Simulation summary

Compound & Symmetry & Functional & Result & lab value \\
\hline
CaLa2NiO6 & P21/c & r²SCAN+U & V/N 12.8 Å^3/atom & - \\
Sn$_3$Ca$_5$ & I4/mcm, tetragonal & r2SCAN meta-GGA & V/N 30.7 Å^3/atom & - \\
Th$_2$YS$_4$ & P4/mmm, tetragonal & r2SCAN meta-GGA & net magnetization 0.00 Bohr magnetons per atom & - \\
ZrNI & P2$_1$/m, monoclinic & r²SCAN+D3 & ρ$_{calc}$ 5.41 g cm⁻³; formation energy with respect to competing phases 15 meV atom⁻¹ & ZrNI (FeOCl type, Pmmn): density 5.31 g/cm³ (X-ray density, X-ray powder diffraction) \\